{"compound": "CrBaSeO6", "space_group": "C2, #5", "method": "MS0", "maximum atom-resolved spin moment [Bohr magnetons]": 1.911}